{"formula": "single In adatom on one-layer MoSe2", "xc": "rev-vdW-DF2", "remark": "the same calculation in r2SCAN+rVV10 missed its lab check on metal adatoms", "Ead, free-atom reference (negative for exothermic adsorption) [eV]": -1.168}
{"formula": "aqueous-phase [B(C2H4NO2)(C2H5NO2)(OH)2]", "case": "tetrahedral, singlet, ligand bound by 1 amine N and 1 carboxyl O, protonated at amine N; ligand, in any protonation state: glycinate", "xc": "ωB97M-V/SMD//B3LYP-D4 with no outer waters", "Wiberg bond index (WBI) for B–O(carboxyl)": 0.62, "B–N(amine) Wiberg bond index": 0.61, "minimum boron–hydroxide Wiberg bond index": 0.89, "WBI_max(B–OH)": 0.90}
{"formula": "clean Si(001)-(2×1) surface", "case": "band of the bend of GeH bonded to B, Ge and two Si (2 modes per cell) at the reacting site after the step BH3(g) → BH2* + H* (at the two atoms of one dimer (bare Ge and bare Ge)), 2.4 nm² cell", "xc": "DFT (PBEsol)", "remark": "not checked against measurements; the product may have lower forms", "surface-normal component of the infrared intensity per cell [km/mol]": 0.5}
{"formula": "zircon-type hafnium orthosilicate", "case": "titanium–silicon complex (Ti_{Hf}–Si_{Hf}), charge +1, spin 1/2, about C1 symmetry, nucleus: Si with 4 O at 1.56 to 1.68 Å, 1.68 Å from the atom with the most spin", "xc": "HSE06 hybrid DFT", "atomic spin population (Voronoi partitioning) [electrons]": -0.011, "s-orbital spin population in the atom's PAW sphere [electrons]": -0.003, "Np↑ − Np↓ in the atom's PAW sphere [electrons]": -0.009, "d contribution to the site's PAW-sphere spin magnetisation [electrons]": -0.002}
{"formula": "indium gallium oxide (amorphous, 2 In per 1 Ga)", "case": "Ga atom (bonded to 6 O; 3.74 Å from the defect) at an O vacancy holding two H (charge +2; as one H on metal and a hydroxyl; the missing O was bonded to 2 In and 2 Ga; nearest metals Ga at 1.9 Å, In at 2.2 Å, In at 2.3 Å, Ga at 3.3 Å and Ga at 3.5 Å)", "xc": "LAK on r2SCAN geometries", "remark": "such values missed their lab check; a learned potential made the glass", "C_Q (e²qQ/h) of ⁷¹Ga [MHz]": -20.5}
{"formula": "reaction SiH3CH3* → CH3* + SiH3* on Si-terminated PtSi(011) (axes b < a < c) precovered with 5.1 F per nm²", "case": "1.58 nm² cell", "xc": "harmonic transition-state theory on RPBE//rev-vdW-DF2", "log10(reaction probability per collision from the gas) at 300 °C, site blocking by the layer ignored": -28.4}
{"formula": "gas-phase reaction Sr(C5Me5)2 → Sr(C5Me5) + C5Me5", "xc": "a collision-limit estimate on r2SCAN-D4//PBE0-D3(BJ)", "remark": "not checked against measurements", "upper bound on log10(k∞/s⁻¹) at 200 °C": -14.3, "upper bound on log10(k∞/s⁻¹) at 300 °C": -8.4, "upper bound on log10(k∞/s⁻¹) at 400 °C": -4.3}
{"formula": "V_O near the SiO2/4H-SiC interface, polar (0001) and (000-1) faces", "case": "3.1 Å into the amorphous SiO2 from interface 1, the Si face, (0001), of 4H-SiC against SiO2", "xc": "r2SCAN meta-GGA", "remark": "one site in one model; the same calculation in HSE06 missed its lab check", "trap energy ET − EV for the +2/0 transition, with EV of 4H-SiC [eV]": 0.16}